Relaxed structures from a DFT study of these cases:
- an O vacancy with added S near the interface of SiO2 on Si(001) (model 2)
- an O vacancy near the interface of SiO2 on Si(001) (model 2)

They can include metastable forms and reference structures, such as a clean host or a free molecule. Learned potentials proposed many of the starting structures, and made any amorphous part.

A periodic cell (H6O83SSi167), relaxed in r2SCAN:
257
Lattice="12.1738 0 0 0 12.1738 0 0.0833 -0.0539 29.9199" pbc="T T T"
H 12.114 8.186 0.056
Si 9.059 6.97 0.219
Si 7.015 10.756 0.549
Si 4.085 5.257 0.663
O 7.838 7.948 0.676
Si 0.926 0.415 0.802
O 8.593 5.59 0.925
H 3.514 1.244 1.118
Si 10.038 3.019 1.08
O 3.832 6.806 1.055
Si 11.154 7.773 1.095
O 2.034 11.434 1.145
Si 4.9 1.771 1.218
Si 12.172 4.112 1.223
Si 10.898 11.656 1.254
Si 7.299 8.858 1.949
O 2.967 9.116 1.886
Si 6.133 0.068 2.215
Si 8.716 4.605 2.228
Si 1.115 2.348 2.286
Si 4.72 3.773 2.365
Si 3.519 7.663 2.411
Si 9.903 1.164 2.473
Si 12.035 6.084 2.466
Si 10.98 9.674 2.466
Si 2.498 10.58 2.458
Si 6.718 4.297 3.53
Si 5.565 8.019 3.504
Si 7.913 0.686 3.634
Si 9.016 9.213 3.623
Si 4.335 11.518 3.615
Si 2.934 3.026 3.672
Si 1.774 6.699 3.705
Si 10.25 5.481 3.82
Si 0.617 10.248 3.829
Si 11.627 1.834 3.866
Si 6.108 6.15 4.894
Si 3.655 1.189 4.97
Si 7.289 2.505 4.986
Si 2.37 4.861 5.046
Si 9.617 7.375 5.044
Si 4.917 9.735 5.012
Si 8.472 11.021 5.017
Si 0.025 12.134 5.127
Si 10.952 3.679 5.153
Si 1.198 8.456 5.167
Si 5.463 1.862 6.343
Si 4.266 5.511 6.303
Si 1.869 0.598 6.413
Si 9.09 3.067 6.423
Si 7.832 6.736 6.404
Si 11.475 7.921 6.433
Si 3.077 9.128 6.397
Si 6.68 10.389 6.399
Si 10.311 11.575 6.405
Si 0.593 4.304 6.482
Si 6.069 0.044 7.729
Si 4.857 3.693 7.709
Si 3.65 7.307 7.736
Si 9.713 1.231 7.763
Si 1.227 2.435 7.767
Si 8.477 4.908 7.763
Si 12.118 6.125 7.816
Si 7.255 8.566 7.766
Si 10.911 9.765 7.782
Si 2.457 10.957 7.767
Si 7.887 0.621 9.105
Si 11.56 1.824 9.116
Si 3.042 3.082 9.112
Si 6.659 4.288 9.119
Si 1.807 6.759 9.119
Si 5.429 7.963 9.118
Si 9.079 9.165 9.128
Si 0.596 10.376 9.11
Si 4.261 11.621 9.113
Si 10.292 5.506 9.154
Si 12.176 0.007 10.504
Si 3.64 1.253 10.491
Si 7.247 2.424 10.459
Si 10.919 3.647 10.461
Si 2.417 4.92 10.454
Si 6.06 6.146 10.456
Si 9.698 7.364 10.493
Si 1.198 8.583 10.505
Si 4.838 9.806 10.476
Si 8.498 10.995 10.495
Si 9.081 2.996 11.789
Si 0.576 4.308 11.788
Si 4.247 5.534 11.813
Si 7.86 6.786 11.829
Si 6.651 10.428 11.834
Si 1.832 0.627 11.875
Si 5.445 1.846 11.88
Si 11.517 7.995 11.858
Si 3.016 9.249 11.859
Si 10.348 11.556 11.864
Si 8.424 4.86 13.035
Si 1.222 2.506 13.142
Si 12.094 6.127 13.135
Si 3.662 7.396 13.124
Si 9.704 1.192 13.198
Si 4.859 3.717 13.194
Si 7.306 8.659 13.2
Si 5.995 0.005 13.275
Si 10.963 9.785 13.33
Si 2.41 11.01 13.347
Si 10.183 5.458 14.388
Si 1.783 6.824 14.377
Si 11.571 1.89 14.459
Si 3.031 3.119 14.525
Si 6.715 4.296 14.534
Si 5.483 8.016 14.507
Si 7.868 0.546 14.566
Si 9.092 9.225 14.674
Si 0.59 10.432 14.775
Si 4.223 11.575 14.779
Si 2.486 5.069 15.723
Si 7.411 2.447 15.829
Si 10.905 3.701 15.776
Si 6.326 6.25 15.797
Si 9.353 7.16 15.777
Si 12.128 0.236 16.015
Si 3.625 1.377 15.997
Si 1.149 8.439 15.989
Si 4.826 9.622 16.128
Si 8.467 11.028 16.143
O 7.843 6.713 16.41
Si 0.368 5.025 16.791
Si 11.502 7.171 16.921
Si 4.199 6.089 17.029
Si 10.092 0.286 17.243
Si 5.58 2.029 17.182
Si 9.344 2.607 17.198
Si 3.196 8.264 17.334
Si 1.724 1.076 17.376
Si 6.718 10.042 17.54
O 5.487 3.472 17.936
H 2.104 -0.034 18.291
O 5.915 0.94 18.339
O 11.363 7.439 18.54
Si 4.389 4.426 18.649
O 9.096 3.305 18.679
O 10.632 9.943 18.765
Si 1.591 2.953 18.92
S 0.361 4.673 18.879
O 3.131 3.456 18.974
O 3.009 8.505 18.954
Si 5.945 11.661 19.038
O 8.916 8.032 19.332
Si 7.342 8.476 19.32
Si 10.651 11.486 19.28
Si 10.475 8.467 19.401
O 6.386 7.146 19.454
O 4.465 11.352 19.638
O 12.128 11.838 19.875
O 5.02 4.934 20.045
Si 9.137 3.039 20.279
O 6.954 11.711 20.302
O 1.155 2.454 20.404
O 9.588 11.645 20.501
O 8.233 1.756 20.627
Si 5.543 6.351 20.61
Si 3.028 8.256 20.563
H 7.101 9.236 20.566
O 10.657 2.674 20.698
O 11.114 8.516 20.876
Si 8.231 0.193 21.024
O 4.229 7.235 20.991
Si 3.68 11.21 21.046
O 2.341 12.122 20.99
O 8.53 4.295 21.115
O 1.566 7.766 21.055
O 3.317 9.662 21.289
Si 0.753 11.999 21.285
Si 12.08 2.507 21.439
Si 0.089 7.756 21.729
O 6.532 5.933 21.835
O 11.769 6.215 21.795
O 0.076 1.047 22.127
O 0.597 10.684 22.182
Si 7.478 4.69 22.304
O 4.64 11.664 22.259
H 8.129 0.014 22.472
O 12.205 3.682 22.518
O 6.62 3.364 22.702
Si 12.017 5.198 23.014
O 12.229 8.451 23.21
Si 12.2 10.043 23.537
O 8.272 5.144 23.646
O 1.191 5.71 23.722
Si 4.625 -0.015 23.791
O 4.989 1.554 23.767
O 10.713 10.645 23.784
Si 6.16 2.611 24.066
O 10.836 5.337 24.092
O 3.148 11.878 24.398
Si 9.468 4.752 24.672
O 5.717 11.399 24.693
O 7.398 1.824 24.772
O 9.638 3.138 24.755
O 0.986 10.399 24.802
O 8.214 10.624 24.788
O 5.602 6.353 24.925
O 3.269 5.139 25.019
O 6.332 8.87 24.97
Si 9.747 11.049 25.019
O 5.566 3.731 25.061
O 9.716 0.495 25.212
Si 1.69 5.358 25.202
Si 8.886 1.873 25.425
Si 6.742 10.377 25.381
Si 4.788 5.069 25.478
Si 2.381 10.923 25.45
O 0.995 3.948 25.638
Si 6.049 7.579 25.879
O 3.323 9.672 25.863
O 9.225 5.404 26.133
O 1.327 6.595 26.191
O 10.313 10.142 26.229
O 2.906 2.391 26.628
O 7.379 7.197 26.713
O 0.44 1.526 26.816
Si 1.373 2.875 26.797
O 2.112 11.701 26.839
O 4.864 7.886 26.936
O 8.765 2.186 27.004
O 6.698 10.515 27.013
O 4.782 5.149 27.094
H 3.628 2.667 27.203
Si 8.287 6.002 27.304
Si 3.736 8.978 27.277
O 12.022 8.475 27.488
Si 1.103 7.411 27.578
Si 11.126 9.843 27.58
Si 0.896 0.196 27.657
O 7.332 4.79 27.822
O 2.429 8.284 27.928
O 11.996 11.181 27.866
O 5.431 2.913 28.087
O 1.112 3.659 28.172
Si 5.785 4.502 28.166
O 5.492 0.283 28.264
O 4.414 10.044 28.306
Si 5.828 10.858 28.367
O 9.284 0.134 28.491
Si 8.871 1.701 28.526
O 9.153 6.616 28.532
O 0.91 6.264 28.722
O 9.999 9.764 28.77
Si 5.856 1.662 29.041
O 1.284 0.716 29.147
O 7.452 1.797 29.29
Si 1.292 4.777 29.302
O 9.863 2.644 29.389
O 5.471 5.138 29.609
Si 9.387 11.079 29.583
O 2.867 4.716 29.744

A periodic cell (H6O83SSi167), relaxed in r2SCAN:
257
Lattice="12.1738 0 0 0 12.1738 0 0.0833 -0.0539 29.9199" pbc="T T T"
H 12.125 8.177 0.057
Si 9.072 6.949 0.209
Si 7.026 10.744 0.534
Si 4.114 5.245 0.669
O 7.853 7.931 0.661
Si 0.938 0.4 0.81
O 8.607 5.573 0.926
H 3.528 1.229 1.113
Si 10.065 3.005 1.088
O 3.865 6.795 1.059
Si 11.167 7.752 1.093
O 2.046 11.415 1.143
Si 4.913 1.757 1.218
Si 0.029 4.094 1.218
Si 10.91 11.637 1.252
Si 7.315 8.839 1.937
O 2.987 9.094 1.887
Si 6.147 0.049 2.209
Si 8.736 4.586 2.228
Si 1.136 2.327 2.292
Si 4.738 3.754 2.371
Si 3.541 7.644 2.416
Si 9.922 1.144 2.477
Si 12.057 6.063 2.464
Si 10.994 9.651 2.464
Si 2.513 10.558 2.456
Si 6.741 4.267 3.533
Si 5.589 7.994 3.506
Si 7.93 0.654 3.632
Si 9.031 9.183 3.619
Si 4.354 11.491 3.614
Si 2.957 2.997 3.678
Si 1.797 6.669 3.705
Si 10.274 5.452 3.82
Si 0.636 10.216 3.829
Si 11.648 1.805 3.87
Si 6.131 6.119 4.897
Si 3.678 1.156 4.975
Si 7.309 2.47 4.988
Si 9.638 7.343 5.043
Si 4.938 9.707 5.016
Si 8.49 10.987 5.017
Si 2.392 4.83 5.051
Si 0.048 12.1 5.128
Si 10.973 3.647 5.155
Si 1.222 8.423 5.169
Si 5.487 1.821 6.349
Si 4.292 5.47 6.308
Si 1.894 0.555 6.417
Si 9.113 3.025 6.423
Si 7.857 6.696 6.405
Si 11.501 7.879 6.433
Si 3.103 9.085 6.405
Si 6.704 10.351 6.406
Si 10.334 11.532 6.403
Si 0.617 4.262 6.485
Si 6.094 0.003 7.74
Si 4.883 3.65 7.716
Si 3.68 7.261 7.747
Si 9.737 1.185 7.762
Si 1.251 2.39 7.771
Si 8.502 4.864 7.764
Si 12.142 6.079 7.818
Si 7.28 8.523 7.771
Si 10.937 9.721 7.781
Si 2.481 10.912 7.774
Si 7.919 0.575 9.112
Si 11.584 1.768 9.117
Si 3.069 3.029 9.116
Si 6.691 4.237 9.126
Si 1.833 6.703 9.123
Si 5.465 7.905 9.134
Si 9.11 9.113 9.128
Si 0.621 10.323 9.116
Si 4.288 11.564 9.122
Si 10.32 5.449 9.156
Si 3.667 1.197 10.496
Si 7.289 2.378 10.47
Si 10.945 3.586 10.466
Si 2.442 4.862 10.461
Si 6.102 6.085 10.477
Si 9.727 7.306 10.489
Si 1.225 8.524 10.507
Si 4.866 9.747 10.489
Si 8.529 10.94 10.494
Si 12.196 12.127 10.511
Si 9.12 2.943 11.817
Si 0.601 4.233 11.793
Si 4.276 5.468 11.819
Si 6.692 10.359 11.836
Si 1.858 0.562 11.878
Si 5.484 1.782 11.874
Si 7.914 6.716 11.852
Si 11.544 7.926 11.854
Si 3.042 9.175 11.868
Si 10.367 11.501 11.876
Si 8.505 4.808 13.091
Si 12.12 6.054 13.129
Si 3.691 7.321 13.139
Si 9.725 1.13 13.229
Si 1.246 2.43 13.157
Si 4.898 3.645 13.188
Si 7.342 8.59 13.21
Si 10.98 9.712 13.319
Si 2.432 10.94 13.346
Si 6.04 12.115 13.264
Si 1.805 6.71 14.37
Si 11.604 1.799 14.491
Si 3.077 3.028 14.522
Si 6.745 4.256 14.527
Si 10.274 5.404 14.47
Si 5.516 7.949 14.512
Si 7.877 0.502 14.602
Si 9.123 9.161 14.687
Si 4.272 11.492 14.746
Si 0.6 10.338 14.758
Si 2.538 4.978 15.714
Si 7.413 2.433 15.845
Si 10.976 3.612 15.829
Si 6.349 6.189 15.815
Si 9.388 7.101 15.829
Si 1.177 8.332 15.94
Si 12.148 0.119 16.04
Si 3.676 1.264 15.974
Si 4.856 9.564 16.114
Si 8.484 10.964 16.164
O 7.866 6.648 16.425
Si 0.659 4.393 17.011
Si 4.222 6.02 17.046
Si 11.417 7.484 17.087
Si 5.584 1.986 17.196
Si 9.349 2.582 17.209
Si 10.1 0.232 17.284
Si 3.209 8.213 17.288
Si 1.829 0.798 17.366
Si 6.737 9.956 17.551
O 5.345 3.336 18.075
O 6.063 0.851 18.247
O 11.129 8.693 18.154
H 2.204 11.789 18.182
S 12.124 5.908 18.373
Si 1.514 2.865 18.526
O 9.102 3.361 18.654
Si 4.275 4.375 18.71
O 3.006 8.546 18.887
O 2.925 3.526 19.04
Si 6.043 11.622 19.035
O 8.867 7.841 19.309
Si 7.298 8.357 19.308
O 6.302 7.063 19.463
Si 10.192 8.769 19.462
O 9.658 10.275 19.531
Si 10.415 11.708 19.498
O 4.54 11.41 19.62
O 0.501 2.842 19.794
O 12.002 11.661 19.893
O 4.87 4.924 20.112
Si 8.897 3.256 20.262
O 7.081 11.745 20.281
Si 2.978 8.336 20.496
H 7.094 9.148 20.544
O 7.836 2.074 20.561
Si 5.411 6.353 20.64
O 9.647 0.291 20.708
O 2.302 0.036 20.772
O 11.095 8.535 20.757
O 10.326 2.962 20.956
O 8.259 4.559 20.99
O 4.138 7.302 20.97
O 1.517 7.854 20.974
Si 3.643 11.298 20.958
Si 8.085 0.56 21.067
Si 11.901 2.737 21.203
O 3.249 9.757 21.2
Si 0.733 12.094 21.182
Si 12.23 7.847 21.662
O 0.13 1.287 21.795
O 11.736 6.322 21.793
O 6.317 6.013 21.945
O 4.532 11.765 22.215
O 0.181 3.82 22.297
Si 7.353 4.813 22.324
O 0.679 10.958 22.302
H 7.882 0.406 22.509
O 6.598 3.44 22.772
Si 12.039 5.254 22.948
O 12.225 8.607 23.105
Si 12.217 10.169 23.54
O 8.26 5.246 23.602
O 1.17 5.779 23.722
Si 4.587 0.024 23.765
O 4.96 1.59 23.768
O 10.717 10.738 23.779
O 10.838 5.267 24.012
Si 6.12 2.648 24.106
O 3.132 11.905 24.416
Si 9.442 4.784 24.617
O 5.706 11.397 24.599
O 9.545 3.167 24.722
O 7.332 1.839 24.831
O 8.206 10.644 24.756
O 6.327 8.881 24.946
O 0.974 10.417 24.852
O 3.249 5.203 25.027
O 5.614 6.355 24.961
Si 9.73 11.089 25.015
O 5.51 3.744 25.114
O 9.674 0.531 25.227
Si 1.665 5.394 25.194
Si 6.725 10.398 25.332
Si 8.838 1.906 25.439
Si 4.756 5.099 25.514
Si 2.382 10.946 25.473
O 0.986 3.968 25.611
Si 6.062 7.605 25.882
O 3.331 9.694 25.869
O 9.231 5.45 26.082
O 1.291 6.614 26.198
O 10.306 10.167 26.212
O 2.921 2.434 26.567
O 7.403 7.247 26.711
O 0.456 1.548 26.816
Si 1.386 2.9 26.77
O 4.88 7.913 26.942
O 2.129 11.722 26.865
O 8.774 2.226 27.02
O 6.669 10.551 26.964
O 4.74 5.171 27.131
H 3.635 2.658 27.174
Si 8.296 6.025 27.272
Si 3.742 8.996 27.281
O 12.024 8.498 27.492
Si 1.101 7.429 27.587
Si 11.123 9.865 27.563
Si 0.898 0.217 27.663
O 7.318 4.819 27.763
O 11.99 11.207 27.849
O 2.435 8.296 27.924
O 5.444 2.924 28.082
O 1.15 3.686 28.147
Si 5.784 4.516 28.159
O 5.509 0.301 28.261
O 4.417 10.065 28.309
Si 5.835 10.873 28.346
O 9.281 0.145 28.492
Si 8.88 1.715 28.533
O 9.165 6.594 28.521
O 0.931 6.277 28.733
O 9.997 9.775 28.752
Si 5.87 1.678 29.042
O 1.281 0.724 29.158
O 7.464 1.82 29.3
Si 1.32 4.784 29.298
O 9.887 2.64 29.396
O 5.506 5.125 29.622
Si 9.391 11.084 29.577
O 2.892 4.715 29.749

A periodic cell (H6O83SSi167), relaxed in r2SCAN:
257
Lattice="12.1738 0 0 0 12.1738 0 0.0833 -0.0539 29.9199" pbc="T T T"
H 12.109 8.182 0.054
Si 9.057 6.96 0.213
Si 7.023 10.756 0.535
Si 4.093 5.25 0.659
O 7.837 7.941 0.663
Si 0.925 0.417 0.809
O 8.59 5.583 0.925
H 3.516 1.239 1.103
Si 10.05 3.018 1.093
O 3.83 6.798 1.051
Si 11.151 7.764 1.093
O 2.031 11.429 1.138
Si 4.901 1.767 1.21
Si 0.013 4.109 1.218
Si 10.899 11.652 1.252
Si 7.299 8.851 1.938
O 2.966 9.105 1.881
Si 6.133 0.06 2.207
Si 8.717 4.599 2.231
Si 1.117 2.342 2.294
Si 4.722 3.764 2.365
Si 3.518 7.653 2.408
Si 9.904 1.156 2.477
Si 12.037 6.076 2.465
Si 10.976 9.666 2.463
Si 2.497 10.57 2.451
Si 6.721 4.281 3.533
Si 5.567 8.004 3.499
Si 7.911 0.671 3.633
Si 9.013 9.199 3.619
Si 4.337 11.503 3.609
Si 2.94 3.012 3.675
Si 1.776 6.684 3.704
Si 10.253 5.468 3.821
Si 0.618 10.232 3.825
Si 11.627 1.822 3.871
Si 6.107 6.134 4.896
Si 3.658 1.17 4.971
Si 7.287 2.485 4.99
Si 2.37 4.843 5.048
Si 9.615 7.36 5.043
Si 4.915 9.717 5.008
Si 8.468 11.003 5.016
Si 0.026 12.116 5.125
Si 10.947 3.664 5.157
Si 1.198 8.438 5.164
Si 4.266 5.485 6.307
Si 1.871 0.573 6.412
Si 5.464 1.835 6.35
Si 9.086 3.045 6.429
Si 7.832 6.715 6.407
Si 11.476 7.899 6.43
Si 3.078 9.101 6.396
Si 6.677 10.363 6.4
Si 10.312 11.553 6.4
Si 0.594 4.279 6.483
Si 6.065 0.011 7.735
Si 4.854 3.664 7.718
Si 3.651 7.279 7.74
Si 9.717 1.204 7.763
Si 1.225 2.406 7.769
Si 8.469 4.884 7.771
Si 12.115 6.099 7.813
Si 7.253 8.542 7.774
Si 10.91 9.741 7.777
Si 2.453 10.927 7.765
Si 7.894 0.582 9.101
Si 11.564 1.791 9.124
Si 3.037 3.045 9.119
Si 6.652 4.259 9.132
Si 1.802 6.728 9.117
Si 5.431 7.925 9.13
Si 9.086 9.136 9.129
Si 0.591 10.348 9.107
Si 4.254 11.576 9.116
Si 10.294 5.472 9.154
Si 7.256 2.382 10.45
Si 3.629 1.203 10.493
Si 10.924 3.615 10.469
Si 2.406 4.888 10.454
Si 6.049 6.111 10.486
Si 9.698 7.327 10.488
Si 1.188 8.553 10.498
Si 4.828 9.762 10.488
Si 8.513 10.963 10.501
Si 12.174 12.144 10.516
Si 9.088 2.945 11.789
Si 0.579 4.276 11.804
Si 4.213 5.504 11.835
Si 7.876 6.734 11.839
Si 6.662 10.376 11.819
Si 1.828 0.576 11.897
Si 5.453 1.785 11.85
Si 11.513 7.956 11.852
Si 2.994 9.203 11.867
Si 10.356 11.524 11.894
Si 8.444 4.797 13.044
Si 4.854 3.647 13.148
Si 12.073 6.096 13.144
Si 9.72 1.17 13.234
Si 1.225 2.466 13.153
Si 3.58 7.357 13.167
Si 7.295 8.607 13.194
Si 10.948 9.725 13.337
Si 6.021 12.129 13.251
Si 2.405 10.949 13.376
Si 10.202 5.41 14.406
Si 11.592 1.884 14.51
Si 3.063 3.042 14.511
Si 6.683 4.251 14.482
Si 1.704 6.769 14.473
Si 5.444 7.974 14.473
Si 7.863 0.527 14.578
Si 9.068 9.196 14.682
Si 0.565 10.355 14.804
Si 4.273 11.502 14.754
Si 2.517 4.987 15.707
Si 6.216 6.178 15.739
Si 9.204 7.073 15.718
Si 7.396 2.454 15.81
Si 10.961 3.717 15.859
Si 12.146 0.179 16.024
Si 3.687 1.283 15.969
Si 1.168 8.414 16.123
Si 4.895 9.575 16.127
Si 8.488 11.022 16.156
O 7.72 6.649 16.334
O 10.276 7.054 16.935
Si 4.183 6.035 17.035
Si 0.707 4.387 17.059
Si 10.092 0.339 17.237
Si 5.604 1.99 17.192
Si 9.324 2.642 17.172
Si 3.258 8.259 17.328
Si 1.854 0.773 17.358
Si 6.796 9.957 17.546
Si 11.675 7.526 17.639
O 5.422 3.369 18.044
H 2.236 11.736 18.133
O 6.058 0.858 18.262
Si 1.595 2.824 18.525
O 9.054 3.358 18.643
S 0.398 5.857 18.614
Si 4.334 4.389 18.68
O 3.061 8.563 18.938
O 10.273 10.148 18.899
O 3.015 3.493 19.002
Si 6.045 11.604 19.013
Si 7.446 8.393 19.343
Si 10.522 8.616 19.34
Si 10.591 11.67 19.345
O 9.026 7.951 19.416
O 6.463 7.079 19.466
O 4.551 11.384 19.613
O 0.655 2.818 19.843
O 12.143 11.827 19.834
O 4.942 4.964 20.065
Si 8.957 3.14 20.245
O 7.07 11.658 20.269
Si 3.076 8.338 20.545
O 7.992 1.888 20.554
Si 5.532 6.368 20.61
H 7.171 9.181 20.566
O 9.671 12.03 20.634
O 2.388 0.063 20.834
O 10.416 2.781 20.828
O 11.298 8.699 20.756
Si 8.181 0.358 21.038
O 8.356 4.423 21.032
O 4.283 7.339 20.971
Si 3.709 11.298 20.987
O 1.642 7.811 21.07
Si 0.809 -0.032 21.195
Si 11.976 2.724 21.2
O 3.304 9.764 21.255
Si 0.158 7.904 21.71
O 11.726 6.414 21.818
O 0.228 1.316 21.872
O 6.427 5.977 21.907
O 4.625 11.761 22.227
O 0.105 3.879 22.263
Si 7.413 4.753 22.319
O 0.675 10.957 22.256
H 8.016 0.221 22.487
O 6.613 3.402 22.746
Si 12.023 5.308 22.943
O 0.128 8.638 23.161
Si 0.067 10.214 23.538
O 8.279 5.197 23.619
O 1.182 5.781 23.705
Si 4.629 0.027 23.777
O 4.981 1.595 23.79
O 10.73 10.756 23.771
O 10.846 5.316 24.033
Si 6.148 2.649 24.104
O 3.164 11.915 24.404
Si 9.47 4.78 24.639
O 5.732 11.413 24.64
O 9.611 3.167 24.74
O 7.374 1.855 24.82
O 8.229 10.651 24.769
O 5.609 6.372 24.938
O 6.347 8.89 24.948
O 0.981 10.506 24.85
O 3.258 5.194 25.012
Si 9.753 11.096 25.016
O 5.543 3.763 25.095
O 9.702 0.536 25.239
Si 1.674 5.394 25.18
Si 8.874 1.914 25.443
Si 6.752 10.4 25.352
Si 4.769 5.106 25.494
Si 2.402 10.983 25.476
O 0.989 3.971 25.596
Si 6.065 7.609 25.872
O 3.324 9.71 25.865
O 9.238 5.442 26.101
O 1.301 6.611 26.189
O 10.333 10.169 26.206
O 2.917 2.452 26.588
O 7.398 7.235 26.705
O 0.457 1.553 26.806
Si 1.378 2.911 26.767
O 4.88 7.922 26.926
O 2.16 11.755 26.873
O 8.785 2.237 27.021
O 6.694 10.542 26.984
O 4.754 5.181 27.111
H 3.628 2.683 27.195
Si 8.294 6.023 27.281
Si 3.744 9.005 27.272
O 12.033 8.5 27.488
Si 1.108 7.43 27.577
Si 11.14 9.871 27.562
Si 0.912 0.23 27.661
O 7.32 4.818 27.779
O 12.016 11.207 27.846
O 2.442 8.297 27.915
O 5.433 2.932 28.079
O 1.112 3.7 28.137
Si 5.78 4.523 28.156
O 5.511 0.305 28.252
O 4.421 10.069 28.303
Si 5.839 10.877 28.35
O 9.28 0.155 28.489
Si 8.878 1.725 28.534
O 9.157 6.607 28.526
O 0.93 6.287 28.729
O 10.008 9.789 28.746
Si 5.863 1.683 29.035
O 1.274 0.747 29.159
O 7.457 1.828 29.293
Si 1.303 4.79 29.292
O 9.877 2.651 29.402
O 5.486 5.139 29.613
Si 9.391 11.093 29.573
O 2.878 4.707 29.734
